Calculations on Pd_Hf in baddeleyite-type hafnia (net spin 0 μB at charge -2 and 1 μB at charge -3) with HISS (remark: this method missed its lab check) yield a transition level above valence band (-2/-3) of 4.98 eV and a transition level below conduction band (-2/-3) of 1.59 eV.

Calculations on Asᵢ in tungsten(VI) oxide (WO₃) (No. 14) with HSE06 + a hydrogenic model with r2SCAN's band mass (remark: a lower state may be missing; the host's gap is unsure; this method missed its lab check) yield a transition level above valence band (+3/+2) of 3.00 eV, a transition level below conduction band (+3/+2) of 0.11 eV, a transition level above valence band (+2/+1) of 3.06 eV, a transition level below conduction band (+2/+1) of 0.05 eV, a transition level above valence band (+1/0) of 3.10 eV and a transition level below conduction band (+1/0) of 0.01 eV.